{"compound": "hexagonal GdCuO2", "space_group": "P6_3/mmc, no. 194", "system": "-2% equibiaxial strain in (0001)", "method": "PBEsol", "remark": "without LO-TO splitting", "highest zone-center phonon [cm⁻¹]": 723}
{"compound": "TaMoPd10", "space_group": "C2/m", "method": "PBEsol", "lowest optical phonon at the zone centre (negative if imaginary) [cm⁻¹]": 80.94}
{"compound": "tetragonal Hf2MoPt", "space_group": "P4/mmm, no. 123", "method": "PBEsol", "volume [Å³ per atom]": 17.6}
{"compound": "monoclinic Ba2Bi2O5", "space_group": "P2_1/c, no. 14", "method": "r2SCAN", "formation energy [eV per atom]": -2.09}